First-principles data

Formula, Symmetry, System, Theory, Remark, Result
rhombohedral InAl, No. 166, -, PBE, -, density of states N(E) averaged over approximately E_F ± 0.4 eV 0.432 states/eV per atom
β-Ag2Te, P21/c, +1.5% shear strain between [010] and [100], PBE, doubtful, density of states N(E) averaged over approximately E_F ± 0.4 eV 0.079 states/eV per atom
HfCr2, P63/mmc, -, BLYP, -, density of states N(E) averaged over approximately E_F ± 0.4 eV 0.892 states/eV per atom
cubic GaIn4CuS8, No. 216, -1% biaxial strain in the (111) plane, PBE, -, density of states N(E) averaged over approximately E_F ± 0.4 eV 0.078 states/eV per atom; strain energy E_s 2.124 meV per atom; avg. in-plane stress (+ = tension) -1.389 GPa